DFT results

PBEsol run on monoclinic NbVO5 (space group Cm), (001)-plane biaxial strain: +1.5% finished: directional harmonic mean hole mass ⟨1/mh*⟩⁻¹ = 2.160 m_0, strain energy = 5.989 meV atom⁻¹, average in-plane normal stress (+ tensile, − compressive) = 4.872 GPa
PBE+SOC run on NaAgCl2 (space group P3m1) (remark: doubtful) finished: directional harmonic mean hole mass ⟨1/mh*⟩⁻¹ = 1.217 m_0